Calculated properties

crystal; space group; case; functional; remark; spin-spin dipolar zero-field splitting parameter D [MHz]; absolute value of the rhombic ZFS parameter E (spin-spin part) [MHz]
4H-SiC; P63mc; Hg on Si's site, 4H polytype, charge +1, spin 3/2, on the hexagonal site of Si, about C3v symmetry; DD-PBE0 on HSE06 geometries; "such values missed their lab check; not corrected for spin contamination; values under 150 MHz may be the supercell's"; 86; 0.00
alpha-quartz silica; -; C_O–K_i pair, charge state +1, total spin 1, approximate point group C1; HSE; "such values missed their lab check; not corrected for spin contamination"; 23857; 199
boron nitride; F-43m, No. 216; Mg_B, q = +1, S = 1, approx. C3v; r2SCAN on HSE06 geometries; "such values missed their lab check; probably depends on the cell's size; not corrected for spin contamination"; 1300; 0.00
monoclinic ZrO2; P21/c; N on O's site next to N on O's site, charge +2, spin 1, on the O site with 3 Zr at a mean 2.09 Å and the O site with 3 Zr at a mean 2.09 Å, about C1 symmetry; PBEsol on HSE06 geometries; "such values missed their lab check; the ground state is unsure; not corrected for spin contamination; values under 150 MHz may be the supercell's"; 14205; 74